Ti6Na2O13 in C2/m, no. 12, neutral Ti_Na, supercell of 42 atoms
functional: r2SCAN+D3(BJ)-ATM
net spin magnetisation per cell: 3 Bohr magnetons
maximum spin magnetic moment on a single atom: 1.280 Bohr magnetons